Simulation summary

* TaAs in I4_1md: DFT-PBE mean atomic volume 18 Å³/atom
* NaLaZr2O6 in Imm2: SevenNet-l3i5 (machine-learned potential) mean atomic volume 14 Å³/atom
* Cu6InBi in Pmm2, biaxially strained by -1.5% in the (001) plane: PET-MAD-S 1.6 (machine-learned potential) mean atomic volume 15 Å³/atom
* NbTi3Al4 in P4/mmm: PET-OMAD-S (machine-learned potential) mean atomic volume 16 Å³/atom